Computed values

Ni4Hf3Si4 [Immm], neutral vacancy on the nickel sublattice (V_Ni), periodic cell with 33 atoms | DFT (PBEsol) | electronic DOS in a window of about ±0.4 eV centered on the Fermi energy 0.402 states/eV per atom
La2AgZn3Ga4 [P-4m2], neutral Zn vacancy (5-fold site), 30-atom cell | SOGGA | electronic DOS in a window of about ±0.4 eV centered on the Fermi energy 0.474 states/eV per atom
Sn3SiGe4 [Amm2], neutral germanium-on-tin antisite (Ge_Sn) (next to 2 Ge and 2 Sn), periodic cell with 32 atoms | DFT (r2SCAN) | electronic DOS in a window of about ±0.4 eV centered on the Fermi energy 0.067 states/eV per atom
HfTiCN [Pmm2], neutral hafnium-on-titanium antisite (Hf_Ti) (next to 4 C and 2 N), periodic cell with 32 atoms | hybrid DFT (HSE06) | electronic DOS in a window of about ±0.4 eV centered on the Fermi energy 0.213 states/eV per atom